Crystal	Space group	Theory	Result
Ta-Rh-Pt compound Ta5RhPt4	#123	r2SCAN	D(EF) with spin-orbit interaction 0.59 per eV per atom; E_coh (SOC) 6.99 eV/atom
NbNiSe5	Cmcm	r2SCAN+rVV10	Bader partial charge averaged over Ni sites 0.47 e; Bader partial charge averaged over Nb sites 1.68 e; Bader partial charge averaged over Se sites -0.43 e